formula  symmetry  method  result
tetragonal CaCdSe₂  P4̄m2  r2SCAN+rVV10, without spin-orbit coupling, at 300 K  electron DOS mass 0.22 m_e; valence-band DOS effective mass 5.36 m_e
monoclinic GeIn₂N₄Zn  Pc  r2SCAN  electron DOS mass 0.11 m_e; valence-band DOS effective mass 1.27 m_e; closest approach in energy of the next band to the lowest conduction band in the vicinity of the CBM 2.70 eV; electron effective mass in the lightest direction 0.11 m_e; effective electron mass mn* in the direction of largest mass 0.12 m_e; energy separation between the CBM and the opposite-spin conduction band edge 0.00 eV
Ba3Sn2O7  I4/mmm  r2SCAN+rVV10  electron DOS mass 0.39 m_e; valence-band DOS effective mass 9.17 m_e; closest approach in energy of the next band to the lowest conduction band in the vicinity of the CBM 1.65 eV; electron effective mass in the lightest direction 0.33 m_e; effective electron mass mn* in the direction of largest mass 0.61 m_e; energy separation between the CBM and the opposite-spin conduction band edge 0.00 eV
rhombohedral BiGdSe₃  R3m  r2SCAN+rVV10  electron DOS mass 0.34 m_e; valence-band DOS effective mass 1.08 m_e; closest approach in energy of the next band to the lowest conduction band in the vicinity of the CBM 0.83 eV; electron effective mass in the lightest direction 0.31 m_e; effective electron mass mn* in the direction of largest mass 1.16 m_e; energy separation between the CBM and the opposite-spin conduction band edge 0.02 eV
rhombohedral CaLa₂O₆Sn  R3̄  r2SCAN  electron DOS mass 0.80 m_e; valence-band DOS effective mass 3.14 m_e; closest approach in energy of the next band to the lowest conduction band in the vicinity of the CBM 0.04 eV; electron effective mass in the lightest direction 0.64 m_e; effective electron mass mn* in the direction of largest mass 1.03 m_e; energy separation between the CBM and the opposite-spin conduction band edge 0.00 eV
ZnTiNb2O8  P2  r2SCAN+rVV10  electron DOS mass 12.19 m_e; valence-band DOS effective mass 4.84 m_e; closest approach in energy of the next band to the lowest conduction band in the vicinity of the CBM 0.01 eV; electron effective mass in the lightest direction 1.48 m_e; effective electron mass mn* in the direction of largest mass 24.53 m_e; energy separation to the next conduction band at the CBM 0.38 eV
tetragonal B₂C₂Ca  I4/mcm  r2SCAN  electron DOS mass 1.05 m_e; valence-band DOS effective mass 1.74 m_e; closest approach in energy of the next band to the lowest conduction band in the vicinity of the CBM 2.81 eV; electron effective mass in the lightest direction 0.59 m_e; effective electron mass mn* in the direction of largest mass 0.61 m_e; energy separation between the CBM and the opposite-spin conduction band edge 0.00 eV
orthorhombic O₂SrZn  Pnma  r2SCAN+rVV10, without spin-orbit coupling, at 300 K  electron DOS mass 0.34 m_e; valence-band DOS effective mass 6.97 m_e